{"formula": "missing O atom with H added, near the boundary of amorphous HfO₂ on amorphous InGaZnO₄", "case": "2.0 Å from interface 2 on the amorphous InGaZnO₄ side", "xc": "DFT (r2SCAN)", "remark": "one site in one model; a nearby site is lower; a lower state of another sort isn't counted; a lower structure may be missing; the passivant doesn't stay bonded at the defect; includes a wider rearrangement of the stack; its depth differs with its charge; not checked against measurements", "detachment energy of hydrogen as a free atom when the Fermi level lies at the valence band edge of amorphous InGaZnO₄ [eV]": 4.54, "dissociation energy for release of a free H atom, EF at midgap of a-InGaZnO₄ [eV]": 3.78, "binding energy Eb referenced to an isolated H atom, positive for a bound state, for the Fermi level at the conduction band minimum of amorphous InGaZnO₄ [eV]": 3.03}
{"formula": "Si on Ga's site with added H near the interface of pseudomorphic Al0.25Ga0.75N on GaN(0001)", "case": "4.2 Å into the Al0.25Ga0.75N from interface 1, the Ga face, (0001), of GaN against Al0.25Ga0.75N", "xc": "DFT (r2SCAN)", "remark": "one site in one model; not checked against measurements", "binding energy with respect to free atomic hydrogen for a Fermi level at the GaN conduction-band edge (positive means favourable) [eV]": 0.96}
{"formula": "N on Si's site with added H near the interface of pseudomorphic Si0.75Ge0.25 on Si(001)", "case": "0.3 Å from interface 1 on the Si₀.₇₅Ge₀.₂₅ side", "xc": "HISS", "remark": "one site in one model; the passivant doesn't stay bonded at the defect; not checked against measurements", "detachment energy of hydrogen as a free atom, with the charge state staying at 0 [eV]": 2.70, "energy cost of removing the bound H as a free atom with the Fermi energy at the valence band edge Ev of Si₀.₇₅Ge₀.₂₅ [eV]": 2.58, "energy cost of removing the bound H as a free atom with EF at mid-gap of Si₀.₇₅Ge₀.₂₅ [eV]": 2.70, "binding energy with respect to free atomic hydrogen for a Fermi level at the Si₀.₇₅Ge₀.₂₅ conduction-band edge (positive means favourable) [eV]": 2.36}
{"formula": "(V_O + H) complex near the SiO₂/4H-SiC interface, polar faces", "case": "a-SiO₂, 3.1 Å from interface 1 with the Si-terminated (0001) face of 4H-SiC", "xc": "HISS", "remark": "one site in one model; the passivant doesn't stay bonded at the defect; not checked against measurements", "detachment energy of hydrogen as a free atom, with the charge state staying at +2 [eV]": 1.99, "binding energy relative to an isolated H atom (positive if bound) with the Fermi level at the 4H-SiC valence band maximum [eV]": 2.94}
{"formula": "missing O atom with H added, near the boundary of amorphous HfO₂ on amorphous Al₂O₃", "case": "0.1 Å from interface 1 on the amorphous Al₂O₃ side", "xc": "DFT (r2SCAN)", "remark": "one site in one model; not checked against measurements", "detachment energy of hydrogen as a free atom, with the charge state staying at +1 [eV]": 4.08, "detachment energy of hydrogen as a free atom, with the charge state staying at 0 [eV]": 2.29, "binding energy Eb referenced to an isolated H atom, positive for a bound state, for the Fermi level at the conduction band minimum of amorphous HfO₂ [eV]": 2.66}
{"formula": "an S vacancy with added H near the interface of amorphous SiO2 on monolayer MoS2", "case": "1.5 Å into the monolayer MoS2 from interface 1", "xc": "HISS", "remark": "one site in one model; a nearby site is lower; a lower state of another sort isn't counted; includes a wider rearrangement of the stack; not checked against measurements", "detachment energy of hydrogen as a free atom, with the charge state staying at -2 [eV]": 2.26, "energy to remove the bound H as a free atom, with EF at the CBM of monolayer MoS₂ [eV]": 2.77}
{"formula": "substitutional carbon (C_O) with additional hydrogen near the a-SiO₂/a-InGaZnO₄ heterointerface", "case": "2.5 Å from interface 2 on the amorphous InGaZnO₄ side", "xc": "HISS", "remark": "one site in one model; includes a wider rearrangement of the stack; its depth differs with its charge; not checked against measurements", "detachment energy of hydrogen as a free atom, with the charge state staying at +1 [eV]": 3.97, "detachment energy of hydrogen as a free atom, with the charge state staying at 0 [eV]": 3.18, "detachment energy of hydrogen as a free atom, with the charge state staying at -1 [eV]": 4.27, "binding energy Eb referenced to an isolated H atom, positive for a bound state, for the Fermi level at the conduction band minimum of amorphous InGaZnO₄ [eV]": 3.00}
{"formula": "Ga dangling bond (backed by three N) after H addition, near the SiO₂/GaN(11̄00) interface", "case": "0.7 Å from interface 2 on the GaN side", "xc": "hybrid DFT (HSE06)", "remark": "one site in one model; a lower structure may be missing; not checked against measurements", "energy cost of removing the bound H as a free atom with EF at mid-gap of GaN [eV]": 1.98, "binding energy with respect to free atomic hydrogen for a Fermi level at the GaN conduction-band edge (positive means favourable) [eV]": 3.28}
{"formula": "substitutional carbon (C_O) with additional hydrogen near the a-Al₂O₃/a-InGaZnO₄ heterointerface", "case": "3.5 Å from interface 2 on the amorphous InGaZnO₄ side", "xc": "hybrid DFT (HSE06)", "remark": "one site in one model; includes a wider rearrangement of the stack; an unsure charge correction; the passivant doesn't stay bonded at the defect; not checked against measurements", "detachment energy of hydrogen as a free atom when the Fermi level lies at the valence band edge of amorphous InGaZnO₄ [eV]": 4.87, "dissociation energy for release of a free H atom, EF at midgap of a-InGaZnO₄ [eV]": 3.56, "binding energy Eb referenced to an isolated H atom, positive for a bound state, for the Fermi level at the conduction band minimum of amorphous InGaZnO₄ [eV]": 2.73}
{"formula": "V_N–H pair near the HfO₂/GaN(0001) heterointerface", "case": "HfO₂/GaN interface 1, gallium-polar (0001) orientation of the GaN, 1.5 Å into the GaN", "xc": "DFT (r2SCAN)", "remark": "one site in one model; the defect moves or rebonds away from this site; includes a wider rearrangement of the stack; the passivant doesn't stay bonded at the defect; its depth differs with its charge; not checked against measurements", "detachment energy of hydrogen as a free atom, with the charge state staying at +3 [eV]": 2.01, "detachment energy of hydrogen as a free atom, with the charge state staying at +2 [eV]": 2.49, "energy cost of removing the bound H as a free atom with the Fermi energy at the valence band edge Ev of GaN [eV]": 4.37, "energy cost of removing the bound H as a free atom with EF at mid-gap of GaN [eV]": 2.98}
{"formula": "substitutional nitrogen (N_O) with additional hydrogen near the a-HfO₂/a-In₃GaZn₂O₈ heterointerface", "case": "0.5 Å from interface 1 on the amorphous In₃GaZn₂O₈ side", "xc": "HISS", "remark": "one site in one model; includes a wider rearrangement of the stack; its depth differs with its charge; the passivant doesn't stay bonded at the defect; a nearby site is lower; a lower state of another sort isn't counted; not checked against measurements", "detachment energy of hydrogen as a free atom, with the charge state staying at +4 [eV]": 3.66}
{"formula": "C on O's site with added H near the interface of amorphous Al2O3 on bixbyite In2O3(001)", "case": "2.5 Å into the bixbyite In2O3 from interface 1", "xc": "HISS", "remark": "one site in one model; the defect moves or rebonds away from this site; an unsure charge correction; the passivant doesn't stay bonded at the defect; includes a wider rearrangement of the stack; its depth differs with its charge; not checked against measurements", "binding energy EB of H (free-atom reference, εF = E_VBM of cubic bixbyite In₂O₃, positive for exothermic binding) [eV]": 6.64, "E_bind(H) (isolated-atom reference, exothermic positive, EF at midgap of bixbyite In₂O₃) [eV]": 4.86}
{"formula": "C on Ga's site with added H near the interface of Si3N4 on the polar faces of GaN", "case": "Si₃N₄/GaN interface 1, gallium-polar (0001) orientation of the GaN, 0.5 Å into the GaN", "xc": "DFT (r2SCAN)", "remark": "one site in one model; not checked against measurements", "energy cost of removing the bound H as a free atom with the Fermi energy at the valence band edge Ev of GaN [eV]": 4.45, "energy cost of removing the bound H as a free atom with EF at mid-gap of GaN [eV]": 3.26}
{"formula": "Fe on In's site with added H near the interface of amorphous HfO2 on amorphous In2O3", "case": "3.0 Å into the amorphous In2O3 from interface 1", "xc": "DFT (r2SCAN)", "remark": "one site in one model; includes a wider rearrangement of the stack; not checked against measurements", "detachment energy of hydrogen as a free atom, with the charge state staying at +4 [eV]": 5.35, "detachment energy of hydrogen as a free atom, with the charge state staying at +3 [eV]": 3.88, "detachment energy of hydrogen as a free atom, with the charge state staying at +2 [eV]": 4.78, "detachment energy of hydrogen as a free atom when the Fermi level lies at the valence band edge of amorphous In₂O₃ [eV]": 4.92, "dissociation energy for release of a free H atom, EF at midgap of a-In₂O₃ [eV]": 4.36}
{"formula": "O on N's site with added H near the interface of Al2O3 on GaN(0001)", "case": "Al₂O₃/GaN interface 2, nitrogen-polar (0001̄) orientation of the GaN, 6.2 Å into the GaN", "xc": "HISS", "remark": "one site in one model; the passivant doesn't stay bonded at the defect; not checked against measurements", "energy cost of removing the bound H as a free atom with the Fermi energy at the valence band edge Ev of GaN [eV]": 3.10, "energy cost of removing the bound H as a free atom with EF at mid-gap of GaN [eV]": 1.07, "binding energy with respect to free atomic hydrogen for a Fermi level at the GaN conduction-band edge (positive means favourable) [eV]": 1.80}
{"formula": "W on Ga's site with added H near the interface of amorphous Al2O3 on β-Ga2O3(-201)", "case": "β-Ga₂O₃, d = 2.3 Å from interface 1", "xc": "DFT (r2SCAN)", "remark": "one site in one model; the passivant doesn't stay bonded at the defect; its depth differs with its charge; not checked against measurements", "detachment energy of hydrogen as a free atom, with the charge state staying at +3 [eV]": 2.81, "detachment energy of hydrogen as a free atom, with the charge state staying at +2 [eV]": 2.28, "detachment energy of hydrogen as a free atom, with the charge state staying at +1 [eV]": 1.11, "binding energy (positive if bound) relative to a free H atom (Fermi level at the VBM of β-Ga2O3) [eV]": 4.44, "binding energy (positive if bound) relative to a free H atom (Fermi level at mid-gap of β-Ga2O3) [eV]": 2.93, "binding energy (positive if bound) relative to a free H atom (Fermi level at the CBM of β-Ga2O3) [eV]": 1.60}
{"formula": "an N vacancy with added H near the interface of Si3N4 on Si(001)", "case": "3.7 Å into the amorphous Si3N4 from interface 1", "xc": "DFT (r2SCAN)", "remark": "one site in one model; not checked against measurements", "detachment energy of hydrogen as a free atom, with the charge state staying at 0 [eV]": 3.09, "detachment energy of hydrogen as a free atom, with the charge state staying at -1 [eV]": 1.53, "hydrogen binding energy referenced to the free atom for a Fermi level at the silicon valence band edge (positive when bound) [eV]": 2.93, "E_bind (isolated H atom reference, EF = EV + Eg/2 of Si, > 0 if bound) [eV]": 3.09, "binding energy relative to an isolated H atom with the Fermi level at the Si conduction band minimum (positive = bound) [eV]": 2.84}